Calculated properties

Q: What does optB88-vdW//r2SCAN+rVV10 give for the reaction MoO2(acac)2 → C10H13MoO6* + H* (by C-H scission; MoO2(acac)2 = bis(acetylacetonato)dioxomolybdenum) at a full inhibitor layer of (dimethylamino)trimethylsilane (bound by SiMe3(NMe2) → SiC5H14N* + ½ H2; 2.0 per nm²), less one molecule per cell, on bare W(110) (1.48 nm² cell) (remark: not checked against measurements)?
A: The E_TS relative to the separated reactants is -4.39 eV, the activation energy E_a referenced to the adsorbed state is 0.31 eV, the inhibitor-induced shift in transition-state energy (inhibited minus uninhibited surface, each at its best site) is 0.79 eV and the E(adsorbed products) − E(separated reactants) is -5.20 eV.

Q: What does r2SCAN+rVV10 give for the reaction Hf(NMe2)4 → C8H23HfN4* + H* (by C-H scission; Hf(NMe2)4 = tetrakis(dimethylamido)hafnium) at a full inhibitor layer of butylphosphonic acid (bound by BuPO3H2 → PC4H10O3* + ½ H2; 5.4 per nm²) on pristine Co(0001) (supercell area of 1.47 nm²) (remark: not checked against measurements; a surface atom is drawn up, over an unknown barrier; from a constrained structure, not a true saddle)?
A: The E_TS relative to the separated reactants is 5.59 eV and the activation energy E_a referenced to the adsorbed state is 6.17 eV.

Q: What does ωB97M-V//r2SCAN+rVV10 give for the reaction O-H* + InMe3 → O-InMe2* + CH4 (InMe3 = trimethylindium) at a full inhibitor layer of (dimethylamino)trimethylsilane (bound by SiMe3(NMe2) + H* → SiC3H9* + C2H7N; 2.7 per nm²) on amorphous Al2O3 with 7.2 OH per nm² (1.11 nm² cell) (remark: not checked against measurements; from a constrained structure, not a true saddle; one patch of a glass that a learned potential made; the slab has a lower form)?
A: The E_TS relative to the separated reactants is 0.22 eV, the activation energy E_a referenced to the adsorbed state is 0.93 eV and the inhibitor-induced shift in transition-state energy (inhibited minus uninhibited surface, each at its best site) is 0.99 eV.

Q: What does r2SCAN+rVV10 give for the reaction [C4H10O3Si]H* + Hf(NMe2)4 → [C4H10O3Si]Hf(NMe2)3* + HNMe2 (Hf(NMe2)4 = tetrakis(dimethylamido)hafnium) at a full inhibitor layer of butyltrihydroxysilane (bound by Si(nBu)(OH)3 + OH* → SiC4H11O3* + H2O; 4.2 per nm²), less one molecule per cell, on amorphous HfO2 with 6.7 OH per nm² (1.19 nm² cell) (remark: not checked against measurements; one patch of a glass that a learned potential made; the reference layer relaxed to a lower form)?
A: The E_TS relative to the separated reactants is -0.83 eV, the activation energy E_a referenced to the adsorbed state is 0.15 eV, the E(adsorbed products) − E(separated reactants) is -1.93 eV and the reaction energy between isolated reactants and isolated products is -1.25 eV.

Q: What does ωB97M-V//r2SCAN+rVV10 give for the reaction MoO(OH)(acac)2* + H2 → MoHO(acac)2* + H2O on AlN(0001), with NH2 on three in four of the top Al atoms and NH3 on the rest, carrying the product of N-H* + MoO2(acac)2 → N-MoO(OH)(acac)2* (supercell area of 1.00 nm²) (remark: not checked against measurements; the polar slab has an unscreened field; the precursor's own reaction is doubtful; the reference surface relaxed to a lower form)?
A: The E_TS relative to the separated reactants is 1.84 eV, the E(adsorbed products) − E(separated reactants) is -0.02 eV, the reaction energy between isolated reactants and isolated products is 0.57 eV and the energy required to desorb the gaseous product is 0.59 eV.

Q: What does optB88-vdW//r2SCAN+rVV10 give for the reaction Ru(EtCp)2 → C14H17Ru* + H* (by C-H scission; Ru(EtCp)2 = bis(ethylcyclopentadienyl)ruthenium) at a full inhibitor layer of bis(dimethylamino)dimethylsilane (bound by SiMe2(NMe2)2 + H* → SiC4H12N* + C2H7N; 2.0 per nm²), less one molecule per cell, on amorphous MoO3 with an OH density of 4.1 nm⁻², as a model of native Mo oxide (supercell area of 1.46 nm²) (remark: not checked against measurements; from a constrained structure, not a true saddle; one patch of a glass that a learned potential made)?
A: The E_TS relative to the separated reactants is 0.12 eV and the inhibitor-induced shift in transition-state energy (inhibited minus uninhibited surface, each at its best site) is 0.24 eV.

Task: estimate the optB88-vdW//r2SCAN+rVV10 result for the reaction Ru(EtCp)2 → Ru(EtCp)* + EtCp* (Ru(EtCp)2 = bis(ethylcyclopentadienyl)ruthenium) at a full inhibitor layer of p-toluidine (bound by toluidine → C7H8N* + ½ H2; 4.0 per nm²) on bare Cu(111) (1.48 nm² cell) (remark: not checked against measurements; a surface atom is drawn up, over an unknown barrier; from a constrained structure, not a true saddle; the inhibitors move aside, over an unknown barrier).
Answer: E_TS relative to the separated reactants 3.05 eV and activation energy E_a referenced to the adsorbed state 3.87 eV

Q: What does optB88-vdW//r2SCAN+rVV10 give for the reaction N-H* + HfCl4 → N-HfCl3* + HCl at a full inhibitor layer of (3-aminopropyl)triethoxysilane (bound by APTES → SiC9H22NO3* + H*; 1.7 per nm²) on amorphous Si3N4 with 4.3×10¹⁴ cm⁻² NH2 and 4.3×10¹⁴ cm⁻² NH (supercell area of 1.16 nm²) (remark: not checked against measurements; its edge-sharing tetrahedra may be unusually reactive; one patch of a glass that a learned potential made; the reference layer relaxed to a lower form; the slab has a lower form)?
A: The E_TS relative to the separated reactants is -0.47 eV, the activation energy E_a referenced to the adsorbed state is 1.31 eV and the inhibitor-induced shift in transition-state energy (inhibited minus uninhibited surface, each at its best site) is 0.75 eV.

Task: estimate the optB88-vdW//r2SCAN+rVV10 result for the reaction [C7H18NO2Si]* + Ru(tmm)(CO)3 → [C7H18NO2Si]Ru(tmm)(CO)2* + CO (Ru(tmm)(CO)3 = tricarbonyl(trimethylenemethane)ruthenium) at a full inhibitor layer of (3-aminopropyl)triethoxysilane (bound by APTES + H* → SiC7H18NO2* + C2H6O; 0.7 per nm²) on methyl-terminated amorphous SiO2 with residual OH (2.8 Si-CH3 and 1.4 OH per nm²), a model of SiOCH (supercell area of 1.45 nm²) (remark: not checked against measurements; an unconfirmed saddle; one patch of a glass that a learned potential made; the slab may have a lower form).
Answer: E_TS relative to the separated reactants 0.94 eV and activation energy E_a referenced to the adsorbed state 1.82 eV

Task: estimate the optB88-vdW//r2SCAN+rVV10 result for the reaction Si-H* + MoOCl4 → Si-Cl* + MoHOCl3 on H-terminated Si(110) (one H per top-layer Si atom) (supercell area of 1.25 nm²) (remark: r2SCAN+rVV10 missed its lab check on barriers; the path was followed in a higher electronic state).
Answer: E_TS relative to the separated reactants 0.60 eV

Task: estimate the r2SCAN+rVV10 result for the reaction Ru(EtCp)2 → C14H17Ru* + H* (by C-H scission; Ru(EtCp)2 = bis(ethylcyclopentadienyl)ruthenium) at a full inhibitor layer of (tert-butyl)(dimethylamino)dimethylsilane (bound by SiMe2(tBu)(NMe2) → SiC8H20N* + ½ H2; 1.9 per nm²), less one molecule per cell, on bare Ru(0001) (1.57 nm² cell) (remark: not checked against measurements; an unconfirmed saddle; the inhibitors move aside, over an unknown barrier).
Answer: E_TS relative to the separated reactants -1.42 eV, activation energy E_a referenced to the adsorbed state 0.35 eV and inhibitor-induced shift in transition-state energy (inhibited minus uninhibited surface, each at its best site) 0.87 eV

Task: estimate the HSE06-D3(BJ)//r2SCAN+rVV10 result for the reaction MoF6 → MoF5* + F* (opening one of the surface's Si-Ge bonds) on hydrogen-passivated Si0.5Ge0.5(100)-(2×1) surface with a single H on every dimer atom (supercell area of 1.22 nm²) (remark: r2SCAN+rVV10 missed its lab check on barriers; a spin crossing wasn't calculated; from a constrained structure, not a true saddle; its electronic state is in doubt; one random arrangement of the alloy; the path was followed in a higher electronic state).
Answer: E_TS relative to the separated reactants -0.15 eV

Q: What does optB88-vdW//r2SCAN+rVV10 give for the reaction Ru(C6H6)(chd) → C12H13Ru* + H* (by C-H scission; Ru(C6H6)(chd) = (benzene)(1,3-cyclohexadiene)ruthenium) on bare C54-TiSi2(001) (1.57 nm² cell) (remark: r2SCAN+rVV10 missed its lab check on barriers; a higher saddle may lie on the way; the slab has a lower form)?
A: The E_TS relative to the separated reactants is -2.49 eV.

Q: What does rev-vdW-DF2//r2SCAN+rVV10 give for the reaction [C4H9S]* + Hf(NMe2)4 → NMe2* + [C4H9S]Hf(NMe2)3 (Hf(NMe2)4 = tetrakis(dimethylamido)hafnium) at a full inhibitor layer of butanethiol (bound by BuSH → C4H9S* + ½ H2; 7.0 per nm²) on bare Rh(111) (0.99 nm² cell) (remark: not checked against measurements; a surface atom is drawn up, over an unknown barrier; an inhibitor lifts off the surface, over an unknown barrier; from a constrained structure, not a true saddle; its electronic state is in doubt; r2SCAN+rVV10's magnetism here may be an artefact)?
A: The E_TS relative to the separated reactants is 3.27 eV and the activation energy E_a referenced to the adsorbed state is 3.70 eV.

Q: What does optB88-vdW//r2SCAN+rVV10 give for the reaction O-H* + HfCl4 → O-HfCl3* + HCl at a full inhibitor layer of 3-hexyne (bound by hexyne + H* → C6H11*; 2.7 per nm²), less one molecule per cell, on amorphous WO3 with 4.1 × 10¹⁴ OH/cm² (model of W native oxide) (supercell area of 1.46 nm²) (remark: not checked against measurements; one patch of a glass that a learned potential made)?
A: The E_TS relative to the separated reactants is -0.46 eV, the activation energy E_a referenced to the adsorbed state is 0.61 eV, the inhibitor-induced shift in transition-state energy (inhibited minus uninhibited surface, each at its best site) is 0.32 eV and the reaction energy between isolated reactants and isolated products is -0.17 eV.

Task: estimate the optB88-vdW//r2SCAN+rVV10 result for the reaction O-H* + Ru(EtCp)2 → O-Ru(EtCp)* + EtCpH (Ru(EtCp)2 = bis(ethylcyclopentadienyl)ruthenium) at a full inhibitor layer of bis(dimethylamino)dimethylsilane (bound by SiMe2(NMe2)2 + H* → SiC4H12N* + C2H7N; 1.9 per nm²), less one molecule per cell, on disordered RuO2 on Ru(0001) with an OH density of 3.8 nm⁻² (ruthenium native-oxide model) (supercell area of 1.57 nm²) (remark: not checked against measurements; its electronic state is in doubt; one patch of a glass that a learned potential made).
Answer: E_TS relative to the separated reactants 0.38 eV, activation energy E_a referenced to the adsorbed state 1.57 eV, inhibitor-induced shift in transition-state energy (inhibited minus uninhibited surface, each at its best site) 0.29 eV, E(adsorbed products) − E(separated reactants) 0.02 eV and reaction energy between isolated reactants and isolated products 0.24 eV